SbTe5 [P2/m], neutral Te-on-Sb antisite, 48-atom cell, Sb-rich | PET-MAD-S 1.6 (machine-learned potential) | defect formation enthalpy ΔHf 0.27 eV
BSi2P [I-42d] | HSE06 | calculated Eg 0.97 eV
MnAu2Ga [Fm-3m] | PBEsol | N(E) within ~0.4 eV of EF 0.408 states/eV per atom | electron spin polarization in an energy window around EF -18.84 % | largest single-site spin moment (m_max) 3.835 μ_B
IrTi4Zr [C2/m], (100)-oriented surface, 12.1 Å thick layer | HSE03 (remark: doubtful: it includes the strain energy of another functional's geometry) | surface energy 2.39 J/m²
SiO2 [P212121], Mg incorporated on the Si sublattice (site 2 of 2), substituted fraction x = 1/16 | r2SCAN | net spin magnetization integrated over the cell 2 μ_B | largest single-site spin moment (m_max) 0.364 μ_B
ordered BiSbSe0.5Te2.5 [C2/m], Sn incorporated on the Bi sublattice, substituted fraction x = 1/6 | rVV10 | energy of substitution 0.20 eV
B2 RuSi, Ag incorporated on the Ru sublattice, substituted fraction x = 1/16 | HSE06 | N(E) within ~0.4 eV of EF 0.200 states/eV per atom
NiZrSi [I4/mmm] | PET-OMat-S (machine-learned potential) | arithmetic mean of the Voigt and Reuss shear moduli 93.53 GPa | polycrystalline Young's modulus (Hill) 234.2 GPa | single-crystal elastic constant C11 240.2 GPa | single-crystal elastic constant C12 112.0 GPa | single-crystal elastic constant C13 104.9 GPa | single-crystal elastic constant C33 295.4 GPa
CdCaBaPAs [Cmc21], (100)-oriented surface, 6.5 Å thick layer | r2SCAN | surface energy 0.91 J/m²
Ti4CoZn3 [P4/mmm] | SOGGA | N(E) within ~0.2 eV of EF 0.743 states/eV per atom
ordered AuAl0.5Ga0.5S2 [I222] | r2SCAN+D3(BJ) | E_form -0.73 eV/atom
Ga2Au8Sb [C2/m] | PBEsol+D3(BJ) | calculated Eg 0.00 eV
BeCsBr3 [R3m], neutral Cu interstitial, 35-atom cell, chemical potentials of the pure elements | HSE06 (remark: doubtful: it includes the strain energy of another functional's geometry) | defect formation enthalpy ΔHf 2.50 eV
Y2ZnAl [Fm-3m] | HSE06 (remark: doubtful: it includes the strain energy of another functional's geometry) | E_form -0.47 eV/atom
ordered Sn0.25Si0.75O2 [Immm] | PBEsol (remark: doubtful: the cell and its end members may not have kept one structure) | E_mix (ref. SiO2 and SnO2, both P42/mnm) 120.0 meV atom⁻¹
AlAg8 [I4/mmm] | optB88-vdW | N(E) within ~0.2 eV of EF 0.270 states/eV per atom
BiPd2O4 [P-1], Pb incorporated on the Bi sublattice, substituted fraction x = 1/4 | HSE06 (remark: doubtful: a missing or small moment may come from starting with too little spin, or none) | energy of substitution 0.65 eV
Ga3Co5 [Cmmm], neutral missing Co atom (site 2 of 3), 32-atom supercell | r2SCAN | N(E) within ~0.4 eV of EF 0.573 states/eV per atom | electron spin polarization in an energy window around EF -30.27 % | net spin magnetization integrated over the cell 22.93 μ_B | largest single-site spin moment (m_max) 2.178 μ_B
VW3Se5Te3 [Pm] | PBEsol+DMFT | max. long-lived d moment (PM state) 0.415 μ_B | maximum equal-time d-shell moment 1.888 μ_B | quasiparticle mass enhancement factor m*/mb 1.233
Ga6NiCo5 [Cmmm], (010)-oriented surface, 12.0 Å thick layer | WC (remark: doubtful: it includes the strain energy of another functional's geometry) | surface energy 1.56 J/m²
InCd6CuO8 [P-42m] | r2SCAN+D4 | N(E) within ~0.4 eV of EF 0.142 states/eV per atom | electron spin polarization in an energy window around EF -55.86 % | largest single-site spin moment (m_max) 0.442 μ_B
AlTi [R-3m], (10-11)-oriented surface, 10.0 Å thick layer | PBEsol | surface energy 1.60 J/m²
ordered Cd0.6Zn0.4Se0.8Te0.2 [Imm2] | LDA | calculated energy gap between occupied and unoccupied states 0.123 eV
Rh6CaAs4 [P-6m2], neutral H interstitial, 33-atom supercell | r2SCAN+D3(BJ)-ATM | N(E) within ~0.4 eV of EF 0.433 states/eV per atom
SrSiV2O8 [P-3], neutral Cu interstitial, 36-atom cell | r2SCAN | maximum atomic displacement in the host lattice 0.440 Å
PtSn2S6 [C2/m], 2D sheet, layer count 2 | r2SCAN+D3(BJ)-ATM | ionization potential (IP) 6.61 eV
ordered Mg0.2Zn0.8Sc [P4/mmm], (110)-oriented surface, 9.3 Å thick layer | r2SCAN+D3(BJ)-ATM | surface energy 1.56 J/m²
Zn4Sr2Ba [Immm] | PBEsol | lowest q = 0 optical phonon frequency ν_opt (minus sign if imaginary) 55.19 cm^-1
TiNi2 [P63/mmc], (10-10) surface, 12.2 Å film | r2SCAN | mean nearest-neighbour (NN) spacing 2.427 Å | distance between the top and bottom atomic planes of the slab 10.97 Å | closest atom–atom distance 2.226 Å
BaIrP [Cmce], (001) surface, 11.5 Å film | PET-MAD-S 1.6 (machine-learned potential) | surface energy 1.34 J/m²
Ir4Mg8Sr [I4/mmm] | optB88-vdW | N(E) within ~0.4 eV of EF 0.680 states/eV per atom
SrIr2O6 [P-31m], Rh substituting for Ir, 1 in 6 | r2SCAN (remark: doubtful) | N(E) within ~0.4 eV of EF 0.474 states/eV per atom | electron spin polarization in an energy window around EF -15.63 % | largest single-site spin moment (m_max) 0.937 μ_B